Relaxed structures from a DFT study of vanadium (V, which isn't a vacancy) on Al's site in GaAl7N8 (Cm)

They can include metastable forms and reference structures, such as a clean host or a free molecule. Learned potentials proposed many of the starting structures, and made any amorphous part.

A periodic cell (Al27Ga4N32V, charge +1, atomic moments summing to 0.9 μB), relaxed in r2SCAN with forces of up to 0.15 eV/Å left:
64
Lattice="-5.0094 -6.2314 -5.3961 5.0094 -6.2314 5.3961 -5.0098 -6.2314 5.3975" pbc="T T T"
Al -5.025 -7.832 -2.716
N -4.388 -9.352 -1.834
Al -2.493 -9.349 -1.806
N -4.443 -6.262 -1.786
Al -2.496 -6.24 -1.802
Al -2.449 -3.107 -1.797
N -6.972 -9.346 -0.003
Ga -5.016 -9.348 -0.001
N -1.911 -9.346 0.001
N -1.969 -6.232 -0.006
Ga -0.011 -6.222 -0.005
N -1.901 -3.115 0.003
Al -7.477 -10.911 0.895
N -4.398 -10.937 0.924
Al -2.51 -10.906 0.878
N 0.623 -10.848 0.905
N -4.403 -7.764 0.926
Al -2.513 -7.792 0.903
N 0.607 -7.813 0.915
Al -2.504 -4.669 0.904
N 0.608 -4.642 0.92
N 0.612 -1.584 0.916
N -6.916 -14.015 2.7
Al -5.012 -14.018 2.69
N -1.905 -14.031 2.697
N -6.924 -10.912 2.702
Al -5.012 -10.907 2.7
N -1.891 -10.915 2.704
V 0.034 -10.913 2.707
Al -5.008 -7.785 2.704
N -1.909 -7.794 2.698
Al -0.019 -7.751 2.679
N -1.903 -4.669 2.697
Al -0.005 -4.671 2.698
N 0.638 -9.32 3.538
N -4.424 -15.574 3.586
Al -2.52 -15.586 3.591
N -4.393 -12.463 3.553
Al -2.508 -12.496 3.611
N -4.419 -9.349 3.593
Al -2.521 -9.331 3.604
N -4.387 -6.223 3.56
Al -2.491 -6.226 3.592
N 0.59 -6.226 3.594
Al 2.493 -6.227 3.585
Al -5.024 -15.543 5.371
N -1.91 -12.464 5.401
Al -0.013 -12.467 5.441
Al -5.003 -9.351 5.398
N -1.958 -9.346 5.394
Ga -0.018 -9.347 5.411
Ga 4.993 -6.25 5.378
N -1.902 -6.233 5.395
Al 0.006 -6.232 5.392
N 3.053 -6.233 5.39
Al -2.509 -14.02 6.302
Al -2.512 -10.907 6.302
N 0.609 -10.93 6.313
Al -2.504 -7.783 6.299
N 0.61 -7.762 6.306
Al 2.502 -7.793 6.296
N -1.9 -14.014 8.096
N -1.902 -10.907 8.093
Al -0.005 -10.902 8.096

A periodic cell (Al27Ga4N32V, charge -2, atomic moments summing to 3 μB), relaxed in r2SCAN with forces of up to 0.12 eV/Å left:
64
Lattice="-5.0094 -6.2314 -5.3961 5.0094 -6.2314 5.3961 -5.0098 -6.2314 5.3975" pbc="T T T"
Al -5.024 -7.719 -2.732
N -4.395 -9.327 -1.88
Al -2.505 -9.31 -1.829
Al -2.459 -6.236 -1.791
N -4.27 -6.445 -1.658
N -6.906 -12.44 -0.012
N -6.945 -9.298 -0.022
Ga -5.005 -9.282 -0.038
N -1.917 -9.308 -0.024
N -1.919 -6.198 0.019
N -1.895 -3.091 0.002
Ga -0.027 -12.399 0.098
N 0.687 -10.779 0.766
Al -7.502 -10.865 0.882
N -4.442 -10.9 0.866
Al -2.543 -10.873 0.874
Al -2.516 -7.758 0.899
N 0.608 -7.778 0.905
N -4.401 -7.726 0.948
Al -2.502 -4.642 0.903
N 0.616 -4.612 0.906
N 0.636 -1.59 0.895
N -6.877 -14.006 2.674
Al -4.995 -13.996 2.662
N -1.932 -14.017 2.688
N -6.901 -10.889 2.693
Al -4.977 -10.877 2.675
N -2.17 -10.84 2.664
N -1.908 -7.754 2.696
Al 0.001 -7.756 2.688
Al -5.016 -7.742 2.71
N -1.907 -4.645 2.701
Al -0.009 -4.635 2.68
V -0.076 -11.069 2.759
N -4.406 -12.451 3.546
Al -2.527 -15.553 3.588
N -4.425 -15.536 3.565
Al -2.483 -12.417 3.567
N -4.462 -9.302 3.596
Al -2.548 -9.31 3.584
Al 2.524 -9.31 3.581
N 0.695 -9.185 3.57
N -4.405 -6.204 3.58
Al -2.515 -6.202 3.599
N 0.582 -6.176 3.562
Al 2.484 -6.205 3.563
Ga -0.013 -9.385 5.308
Al -5.007 -15.53 5.371
Ga -4.996 -12.432 5.382
N -1.926 -12.445 5.4
Al -0.001 -12.409 5.381
Al -5.008 -9.317 5.391
N -1.973 -9.313 5.382
Al 0.002 -6.215 5.365
N 3.013 -6.207 5.36
Al -2.51 -13.995 6.292
Al -2.501 -10.877 6.278
N 0.629 -10.91 6.349
Al -2.494 -7.757 6.289
Al 2.483 -7.766 6.285
N 0.599 -7.74 6.287
N -1.89 -13.977 8.076
N -1.902 -10.877 8.08
Al 0.001 -10.882 8.11

A periodic cell (Al55Ga8N64V, charge +2), relaxed in r2SCAN:
128
Lattice="-10.0192 -6.2314 0.0014 10.0192 -6.2314 -0.0014 -0.0004 -6.2314 10.7936" pbc="T T T"
N -1.895 -9.343 0.003
N 3.046 -9.348 0
N -6.913 -6.232 0.006
N 3.113 -6.23 0.004
Al 5.016 -6.231 -0.001
N 8.07 -6.235 -0.002
N -1.898 -3.114 0.004
Al -2.505 -10.9 0.85
Al 2.577 -10.91 0.904
Al -7.499 -7.793 0.903
N -4.396 -7.758 0.925
Al -2.509 -7.783 0.901
N 0.618 -7.82 0.924
Al 2.515 -7.78 0.902
N 5.622 -7.756 0.924
Al 7.508 -7.801 0.901
N -4.4 -4.705 0.921
Al -2.503 -4.669 0.903
Al 2.509 -4.677 0.904
N 5.644 -4.704 0.931
N 0.614 -4.642 0.929
N 0.622 -1.592 0.923
N 0.602 -10.874 0.97
N -1.807 -10.899 2.699
V 0.031 -10.903 2.699
N 3.119 -10.909 2.701
N -6.908 -7.787 2.703
Al -5.001 -7.791 2.7
N -1.896 -7.791 2.7
N 3.108 -7.786 2.702
Al 5.017 -7.782 2.699
N 8.126 -7.795 2.698
Al -0.014 -7.749 2.674
Al -4.98 -4.674 2.701
N -1.898 -4.669 2.699
Al 0.001 -4.673 2.704
N 3.114 -4.678 2.7
Al 5.007 -4.675 2.699
Al -0.012 -1.603 2.675
N 0.613 -9.391 3.537
Al -2.491 -12.509 3.625
Al 2.569 -12.465 3.596
N 0.587 -12.423 3.575
Al -7.494 -9.352 3.602
N -4.399 -9.355 3.595
Al 7.504 -9.357 3.597
Al -2.517 -9.299 3.62
Al 2.59 -9.347 3.6
N 5.598 -9.341 3.598
N -4.387 -6.235 3.562
Al -2.491 -6.221 3.602
N 0.593 -6.24 3.6
Al 2.5 -6.227 3.597
N 5.654 -6.222 3.556
N 0.627 -3.11 3.564
Ga -5.013 -12.459 5.401
N -1.895 -12.461 5.401
N 3.049 -12.462 5.395
Ga 10.009 -9.353 5.4
N -6.909 -9.347 5.398
Al -5.006 -9.349 5.403
N -1.95 -9.348 5.397
N 3.105 -9.349 5.398
Al 5.022 -9.345 5.404
N 8.059 -9.347 5.393
Ga -5.004 -6.232 5.404
N -1.905 -6.232 5.398
Al -0.001 -6.225 5.401
N 3.056 -6.231 5.393
Al -0.007 -12.46 5.45
Ga -0.019 -9.35 5.462
Al -2.503 -14.025 6.313
N 0.62 -13.99 6.312
Al 2.517 -14.028 6.307
Al -7.506 -10.901 6.305
N -4.392 -10.871 6.319
Al -2.508 -10.909 6.315
N 0.621 -10.936 6.323
Al 2.519 -10.902 6.312
N 5.624 -10.872 6.319
Al 7.517 -10.908 6.304
N -4.393 -7.823 6.32
Al -2.504 -7.777 6.313
N 0.622 -7.756 6.311
Al 2.521 -7.789 6.306
N 5.626 -7.818 6.318
N 0.618 -4.706 6.321
Al -5.003 -14.022 8.1
N -1.89 -14.014 8.099
Al 0.007 -14.02 8.098
N 3.115 -14.024 8.098
N -6.904 -10.901 8.099
Al -5.004 -10.903 8.1
N -1.891 -10.908 8.097
Al 0.007 -10.907 8.113
N 3.117 -10.901 8.098
Al 5.016 -10.903 8.1
N 8.122 -10.909 8.097
Al -5.004 -7.79 8.101
N -1.889 -7.787 8.099
Al 0.008 -7.786 8.098
N 3.116 -7.794 8.097
Al -0.001 -4.674 8.095
Al -2.487 -15.576 8.982
N 0.598 -15.585 8.999
Al 2.505 -15.579 8.984
Al -7.483 -12.463 8.99
N -4.415 -12.462 8.994
Al -2.512 -12.461 8.989
N 0.63 -12.467 8.956
Al 2.528 -12.462 8.993
N 5.607 -12.462 8.997
Al 7.505 -12.465 8.977
N -4.382 -9.346 8.957
Al -2.486 -9.348 8.995
N 0.595 -9.342 8.993
Al 2.502 -9.348 8.989
N 5.641 -9.347 8.958
N 0.635 -6.224 8.962
Al -0.008 -15.532 10.77
Al -4.995 -12.464 10.789
N -1.955 -12.462 10.792
Ga -0.003 -12.452 10.785
Al 0.007 -9.359 10.789
Ga -5.005 -9.345 10.786
N 3.058 -9.35 10.792
Ga 5.008 -9.346 10.787
Ga -0.019 -6.29 10.761

A periodic cell (Al55Ga8N64V, atomic moments summing to 1.8 μB), relaxed in r2SCAN:
128
Lattice="-10.0192 -6.2314 0.0014 10.0192 -6.2314 -0.0014 -0.0004 -6.2314 10.7936" pbc="T T T"
N -1.904 -9.346 0
N -6.904 -6.239 0
Al -5.001 -6.235 0.001
N 3.105 -6.233 0.002
Al 5.011 -6.232 0
N -1.904 -3.117 0.003
Al 0.004 -3.117 0.002
N 0.644 -10.871 0.835
Al -2.51 -10.902 0.901
Al 2.527 -10.909 0.886
Al -7.511 -7.788 0.908
N -4.393 -7.758 0.924
Al -2.501 -7.793 0.906
N 0.612 -7.822 0.924
Al 2.508 -7.787 0.907
N 5.627 -7.755 0.923
Al 7.519 -7.792 0.906
N -4.403 -4.706 0.927
Al -2.506 -4.671 0.908
Al 2.51 -4.678 0.907
N 5.616 -4.705 0.916
N 0.614 -4.641 0.924
N 0.613 -1.59 0.925
Al -4.999 -10.907 2.703
N -1.957 -10.901 2.7
V 0.052 -10.903 2.703
N 3.083 -10.911 2.702
Al 4.999 -10.908 2.702
N -6.901 -7.793 2.699
Al -5.005 -7.789 2.702
N -1.901 -7.79 2.702
Al -0.002 -7.766 2.703
N 3.119 -7.781 2.697
Al 5.014 -7.786 2.7
N 8.119 -7.798 2.701
N -1.903 -4.671 2.702
Al -0.002 -4.673 2.701
N 3.118 -4.679 2.699
Al 0 -1.586 2.707
Al -2.493 -12.468 3.601
N 0.619 -12.546 3.646
Al 2.509 -12.485 3.605
Al -7.494 -9.353 3.597
N 5.595 -9.351 3.597
N -4.422 -9.343 3.602
Al -2.52 -9.343 3.597
N 0.655 -9.268 3.605
Al 2.539 -9.33 3.608
Al 7.501 -9.35 3.593
N -4.391 -6.229 3.562
Al -2.494 -6.231 3.599
N 0.593 -6.218 3.598
Al 2.498 -6.229 3.592
N 5.631 -6.237 3.564
N 0.628 -3.133 3.562
N -1.904 -12.464 5.403
Al 0.001 -12.477 5.42
N 3.06 -12.465 5.404
Ga 5.01 -12.463 5.401
N -6.914 -9.348 5.402
Al -5.008 -9.346 5.4
N -1.959 -9.347 5.399
Ga -0.008 -9.337 5.418
N 3.115 -9.348 5.407
Al 5.018 -9.348 5.403
N 8.06 -9.348 5.394
N -1.904 -6.232 5.399
Al 0.005 -6.23 5.398
N 3.05 -6.233 5.396
Ga 5.004 -6.232 5.397
Ga -0.002 -3.117 5.396
Al -2.503 -14.018 6.305
N 0.615 -13.997 6.333
Al 2.507 -14.026 6.307
Al -7.513 -10.903 6.305
N -4.398 -10.873 6.322
Al -2.505 -10.909 6.304
N 0.615 -10.939 6.321
Al 2.51 -10.903 6.305
N 5.628 -10.873 6.323
Al 7.521 -10.909 6.305
N -4.395 -7.822 6.323
Al -2.503 -7.786 6.306
Al 2.508 -7.792 6.307
N 5.625 -7.822 6.321
N 0.615 -7.75 6.33
N 0.613 -4.706 6.321
Al -5.007 -14.023 8.1
N -1.9 -14.017 8.099
Al 0 -14.019 8.101
N 3.114 -14.024 8.099
Al -10.015 -10.907 8.099
N -6.908 -10.902 8.1
Al -5.007 -10.903 8.1
N -1.897 -10.909 8.098
Al 0.002 -10.907 8.1
N 3.111 -10.902 8.099
Al 5.011 -10.904 8.099
N 8.122 -10.91 8.099
Al -5.007 -7.792 8.1
N -1.899 -7.786 8.099
Al 0.001 -7.788 8.1
N 3.114 -7.796 8.099
N 0.628 -6.236 8.948
Al -2.49 -15.579 8.993
N 0.594 -15.574 8.983
Al 2.497 -15.577 8.988
Al -7.496 -12.466 8.993
N -4.417 -12.463 8.995
Al -2.514 -12.463 8.99
N 0.624 -12.463 8.958
Al 2.521 -12.463 8.994
N 5.6 -12.464 8.994
Al 7.504 -12.464 8.989
N -4.382 -9.348 8.958
Al -2.487 -9.348 8.994
N 0.59 -9.348 8.995
Al 2.496 -9.348 8.991
N 5.634 -9.347 8.957
Al -0.001 -15.567 10.773
N 3.061 -15.573 10.787
Ga 5.011 -15.574 10.791
N -1.96 -12.462 10.792
Ga -0.005 -12.46 10.793
N 8.061 -12.464 10.789
N 3.05 -9.348 10.791
Ga 5.003 -9.346 10.791
Ga -0.007 -6.243 10.775

A periodic cell (Al55Ga8N64V, charge -1, atomic moments summing to 2.5 μB), relaxed in r2SCAN:
128
Lattice="-10.0192 -6.2314 0.0014 10.0192 -6.2314 -0.0014 -0.0004 -6.2314 10.7936" pbc="T T T"
Al -0.004 -9.344 0.002
Al -5.001 -6.237 0.001
Al 5.012 -6.231 0
N -1.903 -3.12 0.002
Al 0.006 -3.115 0.001
N 0.676 -10.864 0.751
Al -2.503 -10.9 0.918
Al 2.515 -10.906 0.874
Al -7.515 -7.785 0.909
N -4.393 -7.758 0.924
Al -2.499 -7.797 0.909
N 0.617 -7.808 0.915
Al 2.507 -7.787 0.905
N 5.634 -7.753 0.923
Al 7.526 -7.788 0.908
N -4.405 -4.706 0.929
Al -2.51 -4.671 0.909
Al 2.512 -4.678 0.906
N 5.609 -4.705 0.907
N 0.614 -4.639 0.922
N 0.61 -1.595 0.925
Al -4.982 -10.91 2.705
N -2.038 -10.91 2.707
V 0.075 -10.917 2.713
N 3.068 -10.916 2.703
Al 4.983 -10.911 2.704
N -6.897 -7.798 2.694
Al -5.006 -7.792 2.703
N -1.911 -7.786 2.701
Al -0.005 -7.789 2.699
N 3.13 -7.778 2.688
Al 5.015 -7.788 2.7
N 8.112 -7.807 2.703
N -1.906 -4.672 2.699
Al -0.004 -4.678 2.699
N 3.124 -4.682 2.696
Al -0.003 -1.589 2.714
Al -2.495 -12.463 3.599
Al 2.493 -12.499 3.612
Al -7.496 -9.356 3.593
Al -2.515 -9.357 3.589
N 5.591 -9.357 3.597
Al 7.498 -9.353 3.592
N -4.431 -9.337 3.608
Al 2.527 -9.32 3.61
N 0.687 -9.19 3.643
N -4.395 -6.228 3.562
Al -2.495 -6.234 3.595
N 0.588 -6.211 3.59
Al 2.492 -6.234 3.585
N 5.62 -6.249 3.573
N 0.628 -3.15 3.558
N 0.635 -12.626 3.69
N -1.912 -12.471 5.411
Al -0.003 -12.487 5.416
N 3.068 -12.468 5.41
Ga 5.01 -12.464 5.403
Al 5.018 -9.35 5.404
N -6.921 -9.347 5.404
Al -5.012 -9.346 5.399
N -1.963 -9.347 5.401
Ga -0.004 -9.336 5.397
N 3.123 -9.348 5.414
N 8.058 -9.35 5.393
N -1.906 -6.234 5.396
Al 0.008 -6.234 5.392
N 3.041 -6.235 5.396
Ga 4.996 -6.237 5.396
Ga 0.001 -3.113 5.392
Al -2.505 -14.02 6.307
N 0.61 -14.003 6.349
Al 2.498 -14.025 6.311
Al -7.52 -10.904 6.306
N -4.403 -10.874 6.321
Al -2.506 -10.91 6.298
N 0.614 -10.942 6.322
Al 2.506 -10.904 6.301
N 5.635 -10.874 6.323
Al 7.528 -10.911 6.306
N -4.395 -7.824 6.324
Al -2.5 -7.79 6.304
Al 2.498 -7.796 6.307
N 5.623 -7.824 6.323
N 0.61 -7.746 6.339
N 0.608 -4.706 6.32
Al 0.006 -17.136 8.104
N -1.904 -14.016 8.101
Al -0.004 -14.022 8.106
N 3.116 -14.023 8.101
N -6.911 -10.901 8.102
Al -5.011 -10.903 8.099
N -1.898 -10.909 8.097
Al 0.003 -10.906 8.094
N 3.113 -10.902 8.098
Al 5.013 -10.904 8.098
N 8.121 -10.909 8.101
Al -5.006 -7.792 8.1
N -1.901 -7.787 8.1
Al 0 -7.784 8.098
N 3.115 -7.797 8.099
Al 5.012 -7.792 8.098
N 0.626 -6.241 8.941
Al -2.49 -15.58 8.998
N 0.588 -15.565 8.982
Al 2.488 -15.575 8.993
Al -7.503 -12.468 8.995
N -4.417 -12.462 8.994
Al -2.514 -12.462 8.988
N 0.621 -12.46 8.955
Al 2.518 -12.463 8.993
N 5.601 -12.465 8.992
Al 7.507 -12.463 8.993
N -4.38 -9.35 8.956
Al -2.487 -9.348 8.992
N 0.588 -9.347 8.992
Al 2.493 -9.349 8.989
N 5.632 -9.348 8.954
N -1.914 -15.574 10.791
N 3.076 -15.566 10.784
Ga 5.014 -15.569 10.791
N -6.896 -12.475 10.789
N -1.961 -12.459 10.79
Ga -0.002 -12.459 10.791
N 3.106 -12.464 10.791
N 8.059 -12.465 10.787
Ga 10.018 -12.456 10.782
N 3.047 -9.346 10.788
Ga 5.002 -9.347 10.792

A periodic cell (Al55Ga8N64V, charge +1, atomic moments summing to 0.9 μB), relaxed in r2SCAN:
128
Lattice="-10.0192 -6.2314 0.0014 10.0192 -6.2314 -0.0014 -0.0004 -6.2314 10.7936" pbc="T T T"
N -1.901 -9.348 0.005
N -6.909 -6.234 0.003
N 3.11 -6.228 0.003
Al 5.015 -6.23 0
N -1.902 -3.115 0.003
Al 0.004 -3.119 -0.001
N 3.055 -3.116 -0.001
Al -2.503 -10.906 0.885
N 0.631 -10.851 0.911
Al 2.553 -10.908 0.894
Al -7.502 -7.79 0.906
N -4.396 -7.757 0.925
Al -2.507 -7.789 0.905
N 0.617 -7.817 0.923
Al 2.514 -7.78 0.904
N 5.626 -7.754 0.923
Al 7.515 -7.797 0.903
N -4.401 -4.704 0.925
Al -2.503 -4.67 0.906
Al 2.509 -4.676 0.907
N 5.634 -4.706 0.928
N 0.615 -4.638 0.924
N 0.62 -1.586 0.924
N -1.867 -10.911 2.705
V 0.052 -10.912 2.706
N 3.097 -10.912 2.703
N -6.909 -7.79 2.704
Al -5.004 -7.791 2.701
N -1.898 -7.796 2.702
Al -0.008 -7.757 2.687
N 3.115 -7.782 2.7
Al 5.017 -7.785 2.698
N 8.124 -7.798 2.701
Al -5.002 -4.677 2.702
N -1.904 -4.672 2.703
Al -0.002 -4.673 2.699
N 3.114 -4.678 2.701
Al 5.01 -4.675 2.701
Al -0.006 -1.6 2.689
Al -2.494 -12.49 3.613
N 0.583 -12.485 3.613
Al 2.532 -12.475 3.6
Al -7.496 -9.354 3.602
N -4.408 -9.351 3.597
Al 7.502 -9.354 3.597
Al -2.514 -9.332 3.608
N 0.644 -9.328 3.552
Al 2.567 -9.337 3.604
N 5.596 -9.348 3.597
N -4.392 -6.233 3.563
Al -2.494 -6.23 3.601
N 0.592 -6.228 3.597
Al 2.498 -6.228 3.594
N 5.643 -6.228 3.558
N 0.627 -3.122 3.564
Ga -5.012 -12.461 5.4
N -1.9 -12.465 5.404
Al -0.005 -12.468 5.442
N 3.048 -12.465 5.396
Ga 5.01 -12.464 5.402
N -6.909 -9.348 5.399
Al -5.005 -9.349 5.401
N -1.948 -9.349 5.396
Ga -0.008 -9.344 5.429
N 3.11 -9.348 5.402
Al 5.02 -9.347 5.403
N 8.061 -9.349 5.395
N -1.903 -6.233 5.4
Al 0.003 -6.229 5.398
N 3.056 -6.231 5.392
Ga -0.005 -3.121 5.4
Al -2.505 -14.024 6.31
N 0.617 -13.994 6.324
Al 2.512 -14.03 6.306
Al -7.509 -10.902 6.305
N -4.393 -10.872 6.322
Al -2.506 -10.909 6.31
N 0.62 -10.934 6.32
Al 2.517 -10.902 6.308
N 5.623 -10.874 6.322
Al 7.516 -10.91 6.305
N -4.394 -7.823 6.321
Al -2.503 -7.783 6.308
N 0.62 -7.756 6.317
Al 2.516 -7.789 6.305
N 5.623 -7.82 6.32
N 0.615 -4.708 6.321
Al -5.007 -14.022 8.101
N -1.897 -14.018 8.099
Al 0.002 -14.015 8.101
N 3.112 -14.024 8.098
Al -10.017 -10.904 8.098
N -6.906 -10.9 8.099
Al -5.006 -10.902 8.1
N -1.895 -10.909 8.098
Al 0.003 -10.905 8.106
N 3.113 -10.901 8.098
Al 5.013 -10.903 8.101
N 8.123 -10.909 8.099
Al -5.007 -7.791 8.1
N -1.893 -7.784 8.098
Al 0.005 -7.788 8.1
N 3.112 -7.793 8.098
Al -2.491 -15.579 8.99
N 0.594 -15.576 8.991
Al 2.5 -15.577 8.987
Al -7.489 -12.462 8.991
N -4.417 -12.462 8.994
Al -2.513 -12.463 8.99
N 0.629 -12.461 8.958
Al 2.527 -12.462 8.994
N 5.604 -12.463 8.995
Al 7.505 -12.463 8.984
N -4.382 -9.346 8.958
Al -2.486 -9.347 8.993
N 0.594 -9.345 8.995
Al 2.5 -9.347 8.991
N 5.635 -9.347 8.958
N 0.631 -6.227 8.96
N 3.053 -15.575 10.791
Al -0.005 -15.545 10.772
Al -4.999 -12.464 10.793
N -1.959 -12.463 10.793
Ga -0.005 -12.453 10.789
N 8.072 -12.464 10.791
Ga -5.007 -9.342 10.789
Ga 5.007 -9.347 10.791
Ga -0.006 -6.255 10.775

A periodic cell (Al27Ga4N32V, charge +2), relaxed in HSE06:
64
Lattice="-5.0094 -6.2314 -5.3961 5.0094 -6.2314 5.3961 -5.0098 -6.2314 5.3975" pbc="T T T"
Al -5.025 -7.832 -2.724
Al -7.523 -9.359 -1.803
N -4.385 -9.337 -1.829
Al -2.487 -9.347 -1.808
N -4.438 -6.173 -1.838
Al -2.452 -6.23 -1.807
Al -2.431 -3.118 -1.802
N -6.919 -12.458 0.008
N -6.976 -9.353 0.004
Ga -5.017 -9.346 -0.001
N -1.9 -9.343 0.003
N -1.961 -6.231 -0.009
N -1.908 -3.116 -0.004
Ga -0.028 -0.056 -0.029
Al -2.507 -10.899 0.849
Al -7.457 -10.909 0.91
N -4.384 -10.934 0.923
N -4.402 -7.757 0.912
Al -2.509 -7.787 0.899
N 0.613 -7.813 0.918
Al -2.495 -4.671 0.909
N 0.607 -4.646 0.921
N 0.614 -1.59 0.917
N 0.584 -10.876 0.99
N -6.909 -14.012 2.703
Al -5 -14.019 2.701
N -1.898 -14.028 2.698
N -6.9 -10.908 2.702
Al -4.992 -10.907 2.698
N -1.801 -10.898 2.699
V 0.015 -10.9 2.698
Al -5.003 -7.785 2.697
N -1.9 -7.788 2.697
Al -0.017 -7.75 2.671
N -1.896 -4.669 2.7
Al 0.003 -4.67 2.703
N 0.596 -9.406 3.524
N -4.419 -15.582 3.603
N -4.367 -12.458 3.554
Al -2.49 -12.511 3.623
N -4.404 -9.35 3.59
Al -2.518 -9.297 3.617
N -4.386 -6.226 3.57
Al -2.486 -6.219 3.596
N 0.591 -6.241 3.6
Al 2.494 -6.231 3.585
Al -5.022 -15.531 5.38
Ga -5.013 -12.452 5.391
N -1.899 -12.462 5.402
Al -0.011 -12.455 5.445
Al -5.002 -9.359 5.397
N -1.955 -9.348 5.396
Al 0.005 -6.233 5.398
N 3.055 -6.234 5.395
Ga -0.028 -9.356 5.452
Al -2.502 -14.022 6.305
Al -2.514 -10.909 6.31
N 0.615 -10.932 6.32
Al -2.501 -7.782 6.305
N 0.609 -7.767 6.307
Al 2.501 -7.798 6.297
N -1.903 -14.022 8.101
N -1.902 -10.909 8.098
Al -0.004 -10.906 8.106

A periodic cell (Al27Ga4N32V, charge +1, net moment 1 μB), relaxed in HSE06:
64
Lattice="-5.0094 -6.2314 -5.3961 5.0094 -6.2314 5.3961 -5.0098 -6.2314 5.3975" pbc="T T T"
Al -5.024 -7.826 -2.715
N -4.39 -9.349 -1.835
Al -2.493 -9.349 -1.806
N -4.444 -6.241 -1.798
Al -2.49 -6.239 -1.804
Al -2.455 -3.108 -1.798
N -6.972 -9.347 -0.002
Ga -5.019 -9.347 -0.003
N -1.911 -9.346 0.001
N -1.965 -6.232 -0.008
Ga -0.009 -6.223 -0.007
N -1.905 -3.115 0.001
Al -7.482 -10.909 0.896
N -4.398 -10.934 0.92
Al -2.508 -10.905 0.881
N 0.613 -10.856 0.923
N -4.403 -7.763 0.92
Al -2.511 -7.791 0.902
N 0.605 -7.813 0.914
Al -2.502 -4.67 0.904
N 0.606 -4.644 0.917
N 0.609 -1.584 0.914
N -6.915 -14.015 2.701
Al -5.009 -14.018 2.694
N -1.906 -14.029 2.698
N -6.923 -10.911 2.701
Al -5.009 -10.907 2.697
N -1.872 -10.908 2.702
V 0.035 -10.911 2.706
Al -5.008 -7.786 2.7
N -1.909 -7.793 2.698
Al -0.017 -7.76 2.681
N -1.904 -4.669 2.698
Al -0.003 -4.672 2.697
N 0.627 -9.339 3.538
N -4.424 -15.577 3.591
Al -2.519 -15.585 3.591
N -4.389 -12.461 3.554
Al -2.5 -12.488 3.608
N -4.418 -9.348 3.592
Al -2.52 -9.331 3.604
N -4.389 -6.226 3.562
Al -2.491 -6.226 3.593
N 0.589 -6.23 3.594
Al 2.493 -6.229 3.586
Al -5.023 -15.549 5.378
N -1.909 -12.464 5.401
Al -0.013 -12.464 5.435
Al -5.005 -9.351 5.397
N -1.957 -9.345 5.394
Ga -0.019 -9.347 5.416
Ga 4.991 -6.252 5.377
N -1.905 -6.231 5.396
Al 0.004 -6.231 5.393
N 3.053 -6.232 5.392
Al -2.509 -14.02 6.302
Al -2.511 -10.908 6.303
N 0.609 -10.93 6.313
Al -2.505 -7.782 6.3
N 0.609 -7.762 6.307
Al 2.503 -7.794 6.297
N -1.903 -14.016 8.096
N -1.904 -10.908 8.094
Al -0.005 -10.905 8.098

A periodic cell (Al27Ga4N32V, net moment 2 μB), relaxed in HSE06:
64
Lattice="-5.0094 -6.2314 -5.3961 5.0094 -6.2314 5.3961 -5.0098 -6.2314 5.3975" pbc="T T T"
Al -5.008 -7.812 -2.693
N -4.382 -9.36 -1.838
Al -2.487 -9.35 -1.806
N -4.391 -6.306 -1.757
Al -2.498 -6.251 -1.792
Al -2.469 -3.099 -1.79
N -6.958 -9.34 -0.007
Ga -5.01 -9.346 -0.007
N -1.905 -9.347 -0.001
Al -5.005 -6.248 0.021
N -1.948 -6.232 0.008
Ga -0.002 -6.23 0.002
N -1.896 -3.114 0.012
N 0.637 -10.873 0.839
Al -7.495 -10.907 0.885
N -4.409 -10.933 0.918
Al -2.512 -10.902 0.901
N -4.392 -7.773 0.931
Al -2.5 -7.795 0.907
N 0.612 -7.82 0.919
Al -2.502 -4.67 0.905
N 0.616 -4.644 0.92
N 0.611 -1.584 0.92
N -6.902 -14.023 2.697
Al -5.005 -14.015 2.698
N -1.899 -14.025 2.702
N -6.935 -10.91 2.702
Al -5.011 -10.908 2.702
N -1.956 -10.899 2.701
V 0.051 -10.902 2.704
Al -5.005 -7.79 2.701
N -1.899 -7.793 2.702
Al 0.001 -7.769 2.7
N -1.9 -4.67 2.701
Al 0.002 -4.672 2.698
N -4.383 -6.235 3.549
N -4.416 -15.573 3.581
Al -2.513 -15.578 3.59
N -4.396 -12.464 3.565
Al -2.496 -12.465 3.598
N -4.43 -9.346 3.602
Al -2.523 -9.343 3.596
N 0.652 -9.275 3.6
Al -2.487 -6.231 3.594
N 0.594 -6.219 3.594
Al 2.497 -6.228 3.587
Al -5.007 -15.568 5.377
N -1.904 -12.465 5.401
Al -5.002 -9.348 5.405
N -1.958 -9.346 5.397
Ga -0.009 -9.335 5.411
N -1.896 -6.237 5.395
Al 0.008 -6.231 5.394
N 3.05 -6.232 5.39
Al -2.502 -14.019 6.303
Al -2.5 -10.909 6.302
N 0.611 -10.934 6.312
Al -2.503 -7.784 6.302
Al 2.508 -7.79 6.304
N 0.615 -7.75 6.323
N -1.892 -14.01 8.095
N -1.894 -10.909 8.096
Al 0.006 -10.907 8.094
Ga -0.01 -12.471 10.772
